{"compound": "InGaZnO4 in a low-density amorphous state at 5.53 g/cm³", "system": "Zn atom (bonded to 5 O; 2.40 Å from the defect) at interstitial H (charge +1; as a hydroxyl; nearest metals Zn at 2.4 Å, Ga at 2.6 Å, Ga at 2.6 Å, In at 3.1 Å and Zn at 3.2 Å)", "method": "r2SCAN meta-GGA", "remark": "such values missed their lab check; a learned potential made the glass", "⁶⁷Zn quadrupolar coupling constant C_Q [MHz]": -18.8, "quadrupolar asymmetry parameter η_Q": 0.58}